With r2SCAN+rVV10, we obtain for W3Ag (space group Immm) a density of states within about 0.2 eV of the Fermi energy of 0.625 states/eV per atom and an average band velocity magnitude at EF of 4.283 10⁵ m/s.